First-principles data

[Ce(C6H5O7)(H2O)6] dissolved in water, capped square antiprismatic, doublet, ligand bound by 1 alcohol OH and 2 carboxyl O, protonated at coordinated alcohol O; ligand, in any protonation state: citrate; B3LYP-D4/C-PCM with 12 explicit outer waters; average Ce–O bond distance for coordinated carboxy groups: 2.486 Å; mean bond length from Ce to the ligand's alcohol OH: 2.560 Å; average cerium–water bond length: 2.647 Å; hydrogen-bond number NHB (donor: solute, acceptor: outer waters): 9; hydrogen-bond number NHB (donor: outer waters, acceptor: solute): 9
[Ce(C6H4NO2)(H2O)7]2+ (solvent: water), capped square antiprismatic, doublet, ligand bound by 1 carboxyl O and 1 ring N; ligand, in any protonation state: picolinate; B3LYP-D4/C-PCM with 12 explicit outer waters; average Ce–O bond distance for coordinated carboxy groups: 2.510 Å; ⟨r(Ce–N_ring)⟩: 2.730 Å; average cerium–water bond length: 2.612 Å; hydrogen-bond number NHB (donor: solute, acceptor: outer waters): 14; hydrogen-bond number NHB (donor: outer waters, acceptor: solute): 5